Computed values

compound	system	theory	remark	result
clean W(110) surface	bis(cyclopentadienyl)dihydridomolybdenum adsorbed on a full inhibitor layer of bis(dimethylamino)dimethylsilane (bound by SiMe2(NMe2)2 → SiC4H12N* + C2H6N*; 1.3 per nm²), less one molecule per cell,, supercell area of 1.48 nm²	transition-state theory on optB88-vdW//r2SCAN+rVV10	not checked against measurements; with estimated vibrations	k_B T² d ln k_des/dT for molecular desorption at 250 °C 4.00 eV; common logarithm of k_des in s⁻¹ for the molecularly adsorbed species leaving intact at 150 °C -29.8; common logarithm of k_des in s⁻¹ for the molecularly adsorbed species leaving intact at 250 °C -20.6; common logarithm of k_des in s⁻¹ for the molecularly adsorbed species leaving intact at 350 °C -14.5
amorphous HfO2 with 6.7 OH per 100 Å² of surface	bis(cyclopentadienyl)dimethylhafnium adsorbed on a full inhibitor layer of acetic acid (bound by AcOH + OH* → C2H3O2* + H2O; 6.7 per nm²), supercell area of 1.19 nm²	transition-state theory on rev-vdW-DF2//r2SCAN+rVV10	not checked against measurements; one patch of a glass that a learned potential made; with estimated vibrations	k_B T² d ln k_des/dT for molecular desorption at 250 °C 0.60 eV; common logarithm of k_des in s⁻¹ for the molecularly adsorbed species leaving intact at 150 °C 10.7; common logarithm of k_des in s⁻¹ for the molecularly adsorbed species leaving intact at 250 °C 12.0; common logarithm of k_des in s⁻¹ for the molecularly adsorbed species leaving intact at 350 °C 12.9
amorphous SiO2 with 4.1 OH per 100 Å² of surface	thiophene adsorbed, supercell area of 1.45 nm²	transition-state theory on rev-vdW-DF2//r2SCAN+rVV10	not checked against measurements; one patch of a glass that a learned potential made; the reference surface relaxed to a lower form; the slab has a lower form	k_B T² d ln k_des/dT for molecular desorption at 250 °C 0.54 eV; common logarithm of k_des in s⁻¹ for the molecularly adsorbed species leaving intact at 150 °C 9.4; common logarithm of k_des in s⁻¹ for the molecularly adsorbed species leaving intact at 250 °C 10.7; common logarithm of k_des in s⁻¹ for the molecularly adsorbed species leaving intact at 350 °C 11.5; common logarithm of k_des in s⁻¹ for the molecularly adsorbed species leaving intact at 450 °C 12.0
bare Ru(0001)	tetrakis(tert-butoxo)hafnium adsorbed on a full inhibitor layer of bis(dimethylamino)dimethylsilane (bound by SiMe2(NMe2)2 → SiC6H17N2* + ½ H2; 1.9 per nm²), less one molecule per cell,, 1.57 nm² cell	transition-state theory on optB88-vdW//r2SCAN+rVV10	not checked against measurements; with estimated vibrations	k_B T² d ln k_des/dT for molecular desorption at 250 °C 1.59 eV; common logarithm of k_des in s⁻¹ for the molecularly adsorbed species leaving intact at 150 °C 1.9; common logarithm of k_des in s⁻¹ for the molecularly adsorbed species leaving intact at 250 °C 5.5; common logarithm of k_des in s⁻¹ for the molecularly adsorbed species leaving intact at 350 °C 8.0
amorphous Al2O3 with 7.2 OH per 100 Å² of surface	MoOCl4 adsorbed, supercell area of 1.11 nm²	transition-state theory on rev-vdW-DF2//r2SCAN+rVV10	not checked against measurements; includes a surface proton's move; one patch of a glass that a learned potential made; the slab has a lower form	k_B T² d ln k_des/dT for molecular desorption at 250 °C 1.17 eV; common logarithm of k_des in s⁻¹ for the molecularly adsorbed species leaving intact at 150 °C 3.8; common logarithm of k_des in s⁻¹ for the molecularly adsorbed species leaving intact at 250 °C 6.5; common logarithm of k_des in s⁻¹ for the molecularly adsorbed species leaving intact at 350 °C 8.3; common logarithm of k_des in s⁻¹ for the molecularly adsorbed species leaving intact at 450 °C 9.6
amorphous Si3N4 with 4.3 NH2 and 4.3 NH per nm²	MoO2Cl2 adsorbed on a full inhibitor layer of acetylacetone (enol) (bound by Hacac + NH2* → C5H7O2* + NH3; 3.4 per nm²), less one molecule per cell,, 1.16 nm² cell	transition-state theory on ωB97M-V//r2SCAN+rVV10	not checked against measurements; one patch of a glass that a learned potential made; the slab has a lower form; with estimated vibrations	k_B T² d ln k_des/dT for molecular desorption at 400 °C 1.02 eV; common logarithm of k_des in s⁻¹ for the molecularly adsorbed species leaving intact at 250 °C 8.6; common logarithm of k_des in s⁻¹ for the molecularly adsorbed species leaving intact at 400 °C 10.8; common logarithm of k_des in s⁻¹ for the molecularly adsorbed species leaving intact at 550 °C 12.2
amorphous TiO2 with 4.1 OH per 100 Å² of surface	3-hexyne adsorbed, supercell area of 1.46 nm²	transition-state theory on r2SCAN+rVV10	not checked against measurements; one patch of a glass that a learned potential made	k_B T² d ln k_des/dT for molecular desorption at 250 °C 0.83 eV; log10 of the pre-exponential factor for molecular desorption in s⁻¹ at 250 °C 17.0; common logarithm of k_des in s⁻¹ for the molecularly adsorbed species leaving intact at 150 °C 7.1; common logarithm of k_des in s⁻¹ for the molecularly adsorbed species leaving intact at 250 °C 9.0; common logarithm of k_des in s⁻¹ for the molecularly adsorbed species leaving intact at 350 °C 10.3; common logarithm of k_des in s⁻¹ for the molecularly adsorbed species leaving intact at 450 °C 11.2